DFT results

Crystal & System & Method & Remark & Initial-state O 1s binding-energy shift (relative to its element's mean in the defect-free film) [eV] & Initial-state O 1s binding-energy shift (relative to the same atom without the defect) [eV] \\
\hline
low-density a-InGaZnO$_4$ model with ρ = 5.24 g·cm⁻³ & O atom (bonded to 1 In, 1 Ga and 2 Zn; to 1 In, 1 Ga and 1 Zn without the defect; 2.87 Å from the defect) at interstitial H (charge -1; as H on metal; nearest metals In at 1.9 Å, In at 2.1 Å, Ga at 3.1 Å, Zn at 3.3 Å and Zn at 3.5 Å) & DFT-r2SCAN & not checked against measurements; a learned potential made the glass; usually not the lowest form at this charge; without the cell's charged background, about 0.2 eV higher per unit of positive charge; with the core hole its sign may differ & -0.24 & -0.08 \\